Calculated properties

[r²SCAN+rVV10] C₉H₁₀Cl₂N₂ [#2]: mean Bader charge (C) = 0.15 e, mean Bader charge (H) = 0.28 e, mean Bader charge (N) = -1.30 e, mean Bader charge (Cl) = -0.75 e
[DFT-r2SCAN] SnInTi₄N₂ [#187]: mean Bader charge (Ti) = 1.42 e, mean Bader charge (In) = -0.87 e, mean Bader charge (Sn) = -0.93 e, mean Bader charge (N) = -1.95 e